Simulation summary

BiSbTe3, sheet, +2% biaxial strain in its plane by PET-MAD-S 1.6 (machine-learned potential) -> total energy per atom referenced to zero strain 4.911 meV/atom, mean normal membrane stress (tension positive) 1.176 N/m
MoV₂S₆, 2D form by DFT (PBEsol) -> mean nearest-neighbour (NN) spacing 2.327 Å, geometric thickness (center to center of the outermost atoms) 3.118 Å, lattice parameter a 3.126 Å, b lattice parameter 16.23 Å, avg. NN distance at the V site (6 neighbors) 2.328 Å
TiSnPbSrO₆ in #82, (100)-plane biaxial strain: +1.5% by HSE06 hybrid DFT -> theoretical energy band gap 4.1 eV
ordered Cs₀.₅Rb₀.₅Cl₄ in #7, (100)-plane biaxial strain: -0.75% by DFT (PBE) (remark: doubtful) -> lattice parameter a 9.491 Å, unit-cell edge length c 10.26 Å, maximum distance from Cs to its first-shell neighbors 4.357 Å, strain component in the direction normal to (100) 1.132 %